According to DFT (r2SCAN), the point defect Co_Cu in Ag₂CuSnSe₄ (I-4, tetragonal) (sublattice concentration 1/4) has a density of states within about 0.4 eV of the Fermi level of 0.473 states/eV per atom, a spin polarisation near the Fermi level of 2.62 %, a net spin moment of the cell of 2.907 μB and a largest spin moment on one atom of 2.339 μB.
At the DFT (r2SCAN) level, the neutral point defect Ga_Ag (site 2 of 2) in Ag₆ZnGa₅ (C2/m, monoclinic) (supercell size: 36 atoms) shows a density of states within about 0.4 eV of the Fermi level of 0.311 states/eV per atom.
At the DFT (PBEsol) level, the point defect Ni_Pt in MnPtGe (P-6m2, hexagonal) (sublattice concentration 1/12) shows a density of states within about 0.4 eV of the Fermi level of 0.502 states/eV per atom, a spin polarisation near the Fermi level of -25.36 %, a net spin moment of the cell of 42.1 μB and a largest spin moment on one atom of 3.596 μB.
At the DFT (r2SCAN) level, the neutral point defect V_N (site 2 of 4) in Hf₄NbCN₄ (R3m, rhombohedral) (supercell size: 30 atoms) shows a density of states within about 0.4 eV of the Fermi level of 0.312 states/eV per atom.
At the DFT (r2SCAN) level, Pd substituting for Ir in La2IrGe3 (P6/mmm) (1 in 4) shows a density of states within about 0.4 eV of the Fermi level of 0.403 states/eV per atom.
According to DFT (r2SCAN), the point defect C_N (next to 1 Hf, 4 Ti and 1 Zr) in HfZrTi₃N₅ (I4mm, tetragonal) (20% C doping) has a density of states within about 0.4 eV of the Fermi level of 0.360 states/eV per atom.
At the DFT-LDA level, Ti₈N₃O₂ (C2/m, monoclinic) shows a density of states within about 0.4 eV of the Fermi level of 0.651 states/eV per atom.
According to mBEEF, Nb₃B₂ (P4/mbm, tetragonal) has a density of states within about 0.4 eV of the Fermi level of 0.299 states/eV per atom.
According to WC, the point defect Pt_Ni in ZrNi₄Cu (F-43m, cubic) (sublattice concentration 1/16) has a density of states within about 0.4 eV of the Fermi level of 0.714 states/eV per atom.
According to DFT (PBEsol), Au3Ag2In3 (P63/mcm) has a density of states within about 0.4 eV of the Fermi level of 0.272 states/eV per atom.
At the DFT (PBEsol) level, Fe₂Co₁₉Pd₉ (P321, trigonal) (widely separated impurity pair) shows a density of states within about 0.4 eV of the Fermi level of 0.986 states/eV per atom, a spin polarisation near the Fermi level of -59.64 %, a net spin moment of the cell of 40.65 μB, a largest spin moment on one atom of 2.927 μB and an interaction energy of the pair (negative for attraction) of 0.030 eV.
According to DFT (PBEsol), the neutral point defect B_Ni (site 2 of 3) in Ni₇B₃ (P6₃mc, hexagonal) (supercell size: 40 atoms) has a density of states within about 0.4 eV of the Fermi level of 0.635 states/eV per atom.
According to vdW-DF-C09, the point defect Cr_Al in NiAl₂O₄ (I4₁/amd, tetragonal) (sublattice concentration 1/8) has a density of states within about 0.4 eV of the Fermi level of 0.536 states/eV per atom, a spin polarisation near the Fermi level of -63.12 % and a largest spin moment on one atom of 2.732 μB.
At the HISS level, D022 VAl₃ shows a density of states within about 0.4 eV of the Fermi level of 0.189 states/eV per atom.
According to vdW-DF, Y₃Au₂Ga (P4/mmm, tetragonal) has a density of states within about 0.4 eV of the Fermi level of 0.678 states/eV per atom.
According to DFT (PBEsol), Mn substituting for Fe (site 2 of 2) in CaFe2BiO6 (R3) (1 in 8) has a density of states within about 0.4 eV of the Fermi level of 0.423 states/eV per atom, a spin polarisation near the Fermi level of -43.97 %, a net spin moment of the cell of 25.24 μB and a largest spin moment on one atom of 2.728 μB.